HSE06 hybrid DFT run on AgCo₂ (101̄0) surface in P3̄m1, film thickness 6.8 Å finished: calculated band gap = 0.00 eV
HISS run on Ge6SiC in R3m, (11-20) surface, 5.7 Å film finished: calculated band gap = 0.00 eV
HSE06 hybrid DFT run on Sc₃AsS₂ (101̄0) surface in P3̄m1, film thickness 12.9 Å finished: calculated band gap = 0.00 eV
HSEsol run on TiSi (100) surface in Cmmm, film thickness 12.6 Å finished: calculated band gap = 0.00 eV; vs measured: bulk TiSi (Pnma): band gap 0 eV (metallic, no gap)